Computed values

Ruddlesden-Popper SrSm₂Al₂O₇, at 300 K | r²SCAN | κph ∥ a: 7.7 W/m·K | lattice thermal conductivity along the b axis: 7.7 W/m·K | c-axis lattice thermal conductivity: 5.5 W/m·K
BaSrSnO₄ (Cmcm, #63) | r²SCAN (remark: has imaginary modes) | minimum phonon frequency (negative if imaginary): -72 cm^-1 | largest phonon frequency in the Brillouin zone: 753 cm^-1 | highest zone-center longitudinal optical phonon frequency: 753 cm^-1
Sc₆TeO₁₂ (R3̄, #148), p-type transport | HSE06 + SOC | Seebeck coefficient α for a doping density of 1e+18/cm³ at 600 K: 835 μV/K | Seebeck coefficient α for a doping density of 1e+19/cm³ at 600 K: 636 μV/K | Seebeck coefficient α for a doping density of 1e+20/cm³ at 600 K: 439 μV/K | Seebeck coefficient α for a doping density of 1e+21/cm³ at 600 K: 245 μV/K
ZrRuSb (F-43m) | r²SCAN | phonon energy at which the cumulative resistivity at 77 K reaches 50% of its total: 14 meV